DFT results

Calculations on a neutral Si vacancy (V_Si) (4-fold site) in CGeSi2 (space group P3m1, No. 156) (pure-element reservoirs, 36-atom supercell) with LDA (remark: doubtful: it includes the strain energy of another functional's geometry) yield an energy of formation of -0.46 eV.